Simulation summary

strontium calcium tin telluride (Sr2CaSnTe4) [P2/m]; r2SCAN+rVV10; elastic constant (C46): 13.5 GPa